- Hf2SiGeO8 [No. 119]: r²SCAN calculated electronic band gap 5.6 eV
- Cd2SnHg3Te6 [Cm], at 6 GPa: PBEsol calculated electronic band gap 0.0 eV
- BaIrPb [No. 129], at p = 4 GPa: OFR2 calculated electronic band gap 0.0 eV
- BaSrSc2F10 [C2]: sX-LDA calculated electronic band gap 9.1 eV
- Re4Fe2PtCo3 [No. 99]: PET-OMat-S (machine-learned potential) E_f 0.2 eV atom⁻¹
- Fe6PtPd [No. 225]: MACE-MPA-0 (machine-learned potential) Voigt–Reuss–Hill shear modulus 44.05 GPa, isotropic Young's modulus in the Voigt–Reuss–Hill (VRH) scheme 120.7 GPa, second-order elastic constant C11 175.8 GPa, second-order elastic constant C12 145.2 GPa, second-order elastic constant C44 86.21 GPa, Poisson's ratio (Voigt–Reuss–Hill average) 0.370
- Pb2VO4 [I4/mmm]: PBEsol softest optical mode frequency at q = 0 (negative if unstable) -44.77 1/cm
- Cu3PO4 [P-3m1]: HSE06+D3(BJ) calculated lowest direct bandgap 2.382 eV
- Sn5S2Se2Te [No. 160]: HSE06 V/N 27 Å³ per atom
- CrIr2 [No. 139]: MS1 D(E) averaged from about 0.4 eV below to about 0.4 eV above E_F 0.871 states/eV per atom
- ScPd2 [No. 227]: PET-OMat-S (machine-learned potential) longitudinal acoustic velocity (polycrystalline average) 4.964 km/s, shear sound speed (polycrystalline) 2.473 km/s, elastic-constant Debye temperature T_D 317.9 K
- rhombohedral Lu6MoO12, [0001] axis strained by -3%, remaining dimensions unchanged: r²SCAN (remark: doubtful) average electron effective mass 4.29 m0
- Na2CuSbS4 [Amm2], -1.5% biaxial strain in the (001) plane: MACE-MPA-0 (machine-learned potential) (remark: doubtful: it relaxed to a cell whose proportions differ from the given one's by over 8%) strain energy E_s 0.782 meV atom⁻¹, direction-averaged in-plane stress σ_ip (positive for tension) -0.352 GPa
- LaAg2BiO2Se2 [No. 99]: SevenNet-0 (machine-learned potential) (remark: without LO-TO splitting) maximum zone-center phonon frequency (no LO-TO splitting) 400 1/cm
- Li10Zn4O9 [No. 137]: HSE06 V/N 9 Å³ per atom
- Ta2IrGe2 [No. 127]: MACE-MPA-0 (machine-learned potential) E_f -0.2 eV atom⁻¹